Crystal, Space group, System, Functional, Calculated minimum direct energy gap [eV]
(11-20) CGe₃Si₂ surface, P3m1, d_slab = 3.7 Å, hybrid DFT (HSE06), 1.288
BrCl₂Tl, Cm, -, HISS+SOC, 3.330
NaScGe2O6, C2/c, "(001) surface, 8.0 Å film", BEEF-vdW, 1.897
N₂Sc₄Se₃, C2/m, -, hybrid DFT (HSE06), 2.355